Simulation summary

| Crystal | Symmetry | Case | Functional | Remark | Result |
|---|---|---|---|---|---|
| gaseous GeMe2(CF3) | - | name: dimethyl(trifluoromethyl)germanium | ωB97M-V//ωB97X-D3(BJ) | not checked against measurements | vertical ionization energy 8.27 eV; ionization energy (adiabatic) 7.21 eV; vertical EA 1.27 eV; adiabatic electron affinity (EA_a) 2.08 eV; anion vertical detachment energy 2.65 eV |
| titanium-doped R3m InGaZnO4 with a dopant concentration of 3.1×10²¹ cm⁻³ (25% of the indium sites) | - | crystal with Ga and Zn in separate layers, periodic array of neutral dopants, at the undoped r2SCAN lattice, no spin-orbit coupling | r²SCAN | the same calculation in HSE06 missed its lab check; dopant states pin the Fermi level, so the carrier count is an estimate | Fermi energy measured from the top of the valence band 2.711 eV; blue shift of the absorption edge 0.969 eV |
| neutral H atom interacting with a neutral Os atom in vacuum | - | lowest electronic state found, classical scattering by the repulsive part of the potential, by centre-of-mass energy | scalar-relativistic r²SCAN | not checked against measurements | transport cross section at 100 eV 1.18 Å²; transport cross section at 300 eV 0.589 Å²; transport cross section at 1000 eV 0.229 Å²; transport cross section at 3000 eV 0.0848 Å² |
| fcc Ir Σ11 (113)[1-10] symmetric tilt GB with Ti at the boundary | - | substituting for Ir, 2.72 solute atoms per nm² | r²SCAN + Landauer transport | this method missed its lab check on pure metals' clean boundaries; the solute hardly binds there; the solute's site lies off the boundary plane; may not be converged | ΔRA relative to the clean boundary 0.183 fΩ m²; resistance-area product 0.468 fΩ m²; electron reflection coefficient R (mean) 48.8 %; Landauer G/A 1.043 ×10¹⁵ S/m² |
| amorphous-phase InGaZnO4 | - | H atom (neighbours Zn at 1.59 Å (which has 3 O), Zn at 1.77 Å (3 O); nearest O at 2.84 and 2.90 Å) at an O vacancy holding two H (charge 0; as two H on metals; the missing O was bonded to 1 Ga and 3 Zn; nearest metals Zn at 1.7 Å, Zn at 1.9 Å, Zn at 2.5 Å, Ga at 3.1 Å and In at 3.4 Å) | LAK on r²SCAN geometries | such values missed their lab check, which had only other elements; a learned potential made the glass | nuclear quadrupole coupling constant C_Q of ²H 0.053 MHz; asymmetry parameter η of the electric field gradient tensor 0.64 |
| gas-phase reaction HfCl4 + C6H5OH → Hf(OC6H5)Cl3 + HCl | - | second reactant: a molecular model of a phenolic hydroxyl; surface modeled: an oxidised carbon mask, or a resist | ωB97X-D3(BJ) | - | length of the reacting Hf–Cl bond in the first reactant 2.31 Å; Hf-Cl Mayer BO (reacting bond, reactant 1) 1.17; q_Hirshfeld(Hf) in the first reactant 0.66 e; r(H-O) for the reacting bond of reactant 2 0.96 Å; H–O Mayer bond order in the second reactant (reacting bond) 0.96 |
| Ru2Al3 | I4/mmm | randomly placed Al vacancies, 6.0 per 100 lattice sites, or 10% of the Al sites | GGA-PBEsol | - | atomic RMSD from ideal lattice sites 0.13 Å; largest principal strain against the perfect crystal at equal volume (in any cell, uncertain by up to 2 points) 0.5 % |
| reaction Ru(Cp)* + O* → Ru(cyclo[CCHCHCHCH])* + OH* on Ru(10-11) | - | - | r²SCAN+rVV10//rev-vdW-DF2 | the same calculation in rev-vdW-DF2 missed its lab check | activation energy relative to the separately adsorbed reactants 1.58 eV |
| TaN | P-6m2 | He bound to the Ta vacancy, He next to 6 N and 8 Ta, including the vacancy's formation, He taken from He gas, removed Ta referred to the pure element | r²SCAN | not checked against measurements | energy of solution ΔE_sol (ZPE not included) 4.73 eV; zero-point-corrected energy of solution ΔE_sol 4.82 eV |
| amorphous HfO2 with 6.7 OH/nm² | - | tetrakis(tert-butoxo)hafnium adsorbed on a full inhibitor layer of (dimethylamino)trimethylsilane (bound by SiMe3(NMe2) + H* → SiC3H9* + C2H7N; 2.5 per nm²), less one molecule per cell,, 1.19 nm² cell, gas at 10 Pa | transition-state theory on ωB97M-V//r²SCAN+rVV10 | not checked against measurements; crowded by its periodic images; one patch of a glass that a learned potential made; with estimated vibrations | log₁₀ of the equilibrium fractional surface coverage of the undissociated molecule at 250 °C, reactions excluded -4.1 |
| β-Si3N4(0001) with 6.0 NH2 and 6.0 NH per nm² | - | etch step (*N)2(*NH)SiF + ClF3(g) → (*N)2SiF2 + *NH(ClF2) (ClF3 breaking the Si-N back bond (to *NH)), 1.50 nm² cell | ωB97M-V//r²SCAN+rVV10 | not checked against measurements; other bonds change too | reaction energy relative to the separated reactants, at the most favorable site found 1.41 eV |
| WSi2 | I4/mmm | Ru_i diffusion | r²SCAN | not checked against measurements; may not be converged with the cell's size | transition-state solution energy of Ru, highest saddle, vs. elemental bulk Ru 8.26 eV |
| charge-compensated La/Si co-doped polar orthorhombic ZrO2 (Pca2_1) with La on 6.25% and Si on 3.12% of cation sites and vacancies on 1.56% of O sites | - | stress-free, one quasi-random Zr29La2SiO63 cell, single domain, axis 1 the long one and 3 along the polarization as counted from fluorite | HSE06 | not checked against measurements; the polar phase is strongly distorted; uncertain, as one strain is very soft | piezo coefficient d33 -1.0 pm/V; piezo coefficient d31 -5.4 pm/V; piezo coefficient d32 -3.3 pm/V; piezo coefficient d15 8.6 pm/V; piezo coefficient d24 24.7 pm/V |
| Al/Co-terminated CoAl(110) with adsorbed AlCl | - | - | optB88-vdW//rev-vdW-DF2 | the same calculation in rev-vdW-DF2 missed its lab check | adsorption energy E_ads (negative = bound) -2.92 eV; formation energy referenced to solid Al and gas-phase HCl and H2 -2.72 eV |
| Al(N(CH3)2)(CH3)2 on the Al-terminated γ-TiAl(110) surface | - | - | rev-vdW-DF2 | some starts fell apart, so it may be short-lived | maximum C-N bond length within the adsorbate 1.48 Å |
| amorphous Ga-Zn-O (Ga:Zn = 5:1) containing one interstitial H2 molecule | - | mean over sites beside voids | r²SCAN + transition-state theory | a learned potential made the glass; not checked against measurements | log₁₀(k/s⁻¹) of the lowest-barrier H2 migration hop at 100 °C, q = 0 -0.5; log₁₀(k/s⁻¹) of the lowest-barrier H2 migration hop at 250 °C, q = 0 3.1; log₁₀(k/s⁻¹) of the lowest-barrier H2 migration hop at 400 °C, q = 0 5.1 |